Simulation summary

hexagonal AlN (P63mc) with O substituting for 2.78% of the N atoms (1.3×10²¹ cm⁻³) (without spin-orbit coupling, periodic arrangement of neutral dopant atoms, undoped bulk r2SCAN cell dimensions) was studied in HSE06 on r2SCAN geometries (remark: this method missed its lab check; the sampled k-points may miss some valleys), where its increase in the optical gap ΔEg,opt (undoped host, equal electron density in jellium) equals 0.875 eV, its optical effective mass for the same electron doping modelled by a uniform neutralising background instead of dopants equals 0.472 m0 and its Drude plasma frequency of the pristine host with the same electron concentration and a uniform compensating background equals 1.97 eV.
Within LAK on r2SCAN geometries, substitutionally Al-doped Zn2SnO4 (P4122) (6.25% of Zn sites, 1.5×10²¹ cm⁻³) (neutral impurity under periodic boundary conditions, site surrounded by 6 O, site-symmetry group 2, cell held at the undoped r2SCAN lattice, without spin-orbit coupling) (remark: the same calculation in HSE06 missed its lab check) is found to have a Burstein–Moss shift ΔEBM (undoped host, rigid bands, same electron concentration) of 1.357 eV, an optical effective mass of the undoped host in the rigid-band approximation at the same electron concentration of 0.466 m0 and an unscreened plasma energy of the undoped host in the rigid-band approximation at the same electron concentration of 2.14 eV.
Within TASK on r2SCAN geometries, ZnSe (F-43m) with N replacing 3.12% of the Se atoms (6.9×10²⁰ cm⁻³) (without spin-orbit coupling, periodic arrangement of neutral dopant atoms, undoped bulk r2SCAN cell dimensions) (remark: the same calculation in HSE06 missed its lab check) is found to have an increase in the optical gap ΔEg,opt of 0.074 eV, a m*_opt (holes) of 0.731 m0 and a Drude plasma frequency of 1.14 eV.
InSb (F-43m) with Hg replacing 3.12% of the In atoms (4.5×10²⁰ cm⁻³) (non-SOC calculation, ordered array of charge-neutral dopants, undoped r2SCAN+rVV10 cell parameters) was studied in LAK on r2SCAN geometries (remark: the same calculation in HSE06 missed its lab check), where its increase in the optical gap ΔEg,opt equals 0.326 eV, its m*_opt (holes) equals 0.378 m0 and its Drude plasma frequency equals 1.28 eV.
InSb (F-43m) with Sn replacing 3.12% of the Sb atoms (4.5×10²⁰ cm⁻³) (non-SOC calculation, ordered array of charge-neutral dopants, undoped r2SCAN+rVV10 cell parameters) was studied in TASK on r2SCAN geometries (remark: the same calculation in HSE06 missed its lab check), where its increase in the optical gap ΔEg,opt equals 0.364 eV, its m*_opt (holes) equals 0.360 m0 and its Drude plasma frequency equals 1.31 eV.
Cd-substituted GaAlAs2 (P-4m2, 12.5% of the Ga sublattice, dopant concentration 1.4×10²¹ cm⁻³) (ordered alloy, periodic dopants in charge state q = 0, undoped lattice parameters from r2SCAN, w/o SOC) was studied in LAK on r2SCAN geometries (remark: the same calculation in HSE06 missed its lab check), where its increase in the optical gap ΔEg,opt equals 0.309 eV.